DFT results

Q: What does HSE06 hybrid DFT give for an O vacancy with added H near the interface of monoclinic HfO2(001) on amorphous SiO2 (within monoclinic HfO2, 5.9 Å away from interface no. 1) (remark: one site in one model; a metastable level; this method missed its lab check)?
A: The CTL (+1/0) relative to the m-HfO2 VBM is 5.25 eV.